Calculated properties

PBE+D3(BJ) gives trigonal zirconium(IV) telluride (P3̄m1) a density of states within about 0.2 eV of the Fermi level of 0.338 states/eV per atom and a mean Fermi velocity of 5.355 10⁵ m/s.
RPBE predicts that trigonal TaSiC₂ (P3m1) (P3m1 ordering, 25% unlike pairs) has a density of states within about 0.4 eV of the Fermi level of 0.236 states/eV per atom.
vdW-DF-C09 predicts that wurtzite cadmium(II) selenide (P6₃mc) ((0001) biaxial strain, ε = +0.75%) (remark: without LO-TO splitting) has a highest zone-center phonon of 194 cm⁻¹.
PET-MAD-S 1.6 (machine-learned potential) predicts that tetragonal magnesium cadmium zinc sulfide Mg₂CdZnS₄ (I4̄2m) has a bulk modulus of 63 GPa.
DFT-PBE gives Bi2P2Se3 (R-3m) a density of states within about 0.2 eV of the Fermi level of 0.268 states/eV per atom.
PBE+D3(BJ) predicts that tetragonal Zn₂SeS (P4̄m2) ((001) biaxial strain, ε = -1%) has a lowest optical phonon at the zone centre (negative if imaginary) of 74.18 cm⁻¹.
DFT-PBEsol gives SiC3 (Imm2) (remark: doubtful: the gap is so narrow that the bands may be inverted) an electron effective mass of 0.41 electron masses.
DFT-PBEsol predicts that monoclinic scandium indium nitride ScInN₂ (C2/m) has an electron effective mass of 0.44 electron masses.